{"compound": "unmodified RuAl (110) surface", "system": "ordered monolayer of the alkyne C8H6 (R-C≡CH → RCC* + ½ H2, R = phenyl), 3.19 molecules/nm², 2 per cell", "method": "rev-vdW-DF2", "remark": "this kind of calculation missed its lab check; r2SCAN+rVV10's magnetism here may be an artefact; such tilts were far too large", "average angle between the molecular tails and the surface normal [°]": 34}
{"compound": "monoclinic HfO2(-111), hydroxylated with 2.3 singly coordinated (terminal) OH and 2.3 bridging OH per nm²", "system": "ordered monolayer of the silanetriol C4H12O3Si (O-H* + R-Si(OH)3 → O-Si(OH)2R* + H2O, R = butyl), 4.58 molecules/nm², 2 per cell", "method": "rev-vdW-DF2", "remark": "this kind of calculation missed its lab check; such tilts were far too large; the silanes aren't cross-linked", "average angle between the molecular tails and the surface normal [°]": 17.5}
{"compound": "unmodified TiN (100) surface", "system": "ordered monolayer of the sulfonic acid C6H6O3S (R-SO3H → RSO3* + ½ H2, R = phenyl), 4.48 molecules/nm², 2 per cell", "method": "rev-vdW-DF2", "remark": "this kind of calculation missed its lab check; such tilts were far too large", "average angle between the molecular tails and the surface normal [°]": 36}
{"compound": "(111) face of bare silver", "system": "ordered monolayer of the carboxylic acid C12H22O2 (R-COOH → RCOO* + ½ H2, R = undec-10-enyl), 3.97 molecules/nm², 2 per cell", "method": "rev-vdW-DF2", "remark": "this kind of calculation missed its lab check; such tilts were far too large", "average angle between the molecular tails and the surface normal [°]": 46.5}
{"compound": "(0001) face of bare cobalt", "system": "ordered monolayer of the phosphonic acid C10H6F17O3P (R-PO(OH)2 → RPO3* + H2, R = 1H,1H,2H,2H-perfluorodecyl), 3.81 molecules/nm², 2 per cell", "method": "rev-vdW-DF2", "remark": "this kind of calculation missed its lab check; such tilts were far too large", "average angle between the molecular tails and the surface normal [°]": 30}
{"compound": "(111) face of bare iridium", "system": "ordered monolayer of the sulfonic acid C18H38O3S (R-SO3H → RSO3* + ½ H2, R = octadecyl), 4.49 molecules/nm², 2 per cell", "method": "rev-vdW-DF2", "remark": "this kind of calculation missed its lab check; such tilts were far too large", "average angle between the molecular tails and the surface normal [°]": 39.5}
{"compound": "unmodified GaN (10-10) surface", "system": "ordered monolayer of the carboxylic acid C5H10O2 (R-COOH → RCOO* + H*, R = butyl, H* on a surface anion), 2.43 molecules/nm², 2 per cell", "method": "rev-vdW-DF2", "remark": "this kind of calculation missed its lab check; such tilts were far too large", "average angle between the molecular tails and the surface normal [°]": 93.5}
{"compound": "bare wurtzite ZnO(10-10)", "system": "ordered monolayer of the carboxylic acid C12H24O3 (R-COOH → RCOO* + H*, R = 11-hydroxyundecyl, H* on a surface anion), 3.98 molecules per nm², 2 per cell", "method": "rev-vdW-DF2", "remark": "this kind of calculation missed its lab check; such tilts were far too large", "average angle between the molecular tails and the surface normal [°]": 48}
{"compound": "clean rutile GeO2 (110) surface", "system": "ordered monolayer of the alcohol C10H5F17O (R-OH → RO* + H*, R = 1H,1H,2H,2H-perfluorodecyl, H* on a surface anion), 3.74 molecules/nm², 2 per cell", "method": "rev-vdW-DF2", "remark": "this kind of calculation missed its lab check; sensitive to the slab's thickness; such tilts were far too large; protons moved, so the layer isn't quite the equation's product", "average angle between the molecular tails and the surface normal [°]": 19}
{"compound": "Ge(100)-(2×1), with one H on each dimer atom", "system": "ordered monolayer of the alkene C14H12 (Ge-H* + R-CH=CH2 → Ge-CH2CH2R*, R = biphenyl-4-yl), 3.13 molecules per nm², 2 per cell", "method": "rev-vdW-DF2", "remark": "this kind of calculation missed its lab check; such tilts were far too large", "average angle between the molecular tails and the surface normal [°]": 47.5}
{"compound": "unmodified AlN (10-10) surface", "system": "ordered monolayer of the phosphonic acid C6H2F5O3P (R-PO(OH)2 → RPO3H* + H*, R = pentafluorophenyl, H* on a surface anion), 4.32 molecules/nm², 2 per cell", "method": "rev-vdW-DF2", "remark": "this kind of calculation missed its lab check; such tilts were far too large; protons moved, so the layer isn't quite the equation's product; the molecules pull a cation off the surface, and may etch it", "average angle between the molecular tails and the surface normal [°]": 17}
{"compound": "bare tetragonal SrTiO3(001), TiO2-ended", "system": "ordered monolayer of the alcohol C18H38O (R-OH → RO* + H*, R = octadecyl, H* on a surface anion), 4.95 molecules/nm², 3 per cell", "method": "rev-vdW-DF2", "remark": "this kind of calculation missed its lab check; such tilts were far too large; protons moved, so the layer isn't quite the equation's product", "average angle between the molecular tails and the surface normal [°]": 30.7}
{"compound": "unmodified ZrN (100) surface", "system": "ordered monolayer of the carboxylic acid C5H10O2 (R-COOH → RCOO* + ½ H2, R = butyl), 3.82 molecules/nm², 2 per cell", "method": "rev-vdW-DF2", "remark": "this kind of calculation missed its lab check; such tilts were far too large", "average angle between the molecular tails and the surface normal [°]": 58}
{"compound": "(111) face of bare platinum", "system": "ordered monolayer of the carboxylic acid C7HF5O2 (R-COOH → RCOO* + ½ H2, R = pentafluorophenyl), 4.28 molecules/nm², 2 per cell", "method": "rev-vdW-DF2", "remark": "this kind of calculation missed its lab check; such tilts were far too large", "average angle between the molecular tails and the surface normal [°]": 2}
{"compound": "bare monoclinic WO3(001)", "system": "ordered monolayer of the thiol C7H8S (R-SH → RS* + H*, R = benzyl, H* on a surface anion), 3.69 molecules per nm², 2 per cell", "method": "rev-vdW-DF2", "remark": "this kind of calculation missed its lab check; such tilts were far too large; protons moved, so the layer isn't quite the equation's product", "average angle between the molecular tails and the surface normal [°]": 20}
{"compound": "clean anatase TiO2(101) surface", "system": "ordered monolayer of the sulfonic acid C10H5F17O3S (R-SO3H → RSO3* + H*, R = 1H,1H,2H,2H-perfluorodecyl, H* on a surface anion), 2.07 molecules/nm², 2 per cell", "method": "rev-vdW-DF2", "remark": "this kind of calculation missed its lab check; such tilts were far too large", "average angle between the molecular tails and the surface normal [°]": 57.5}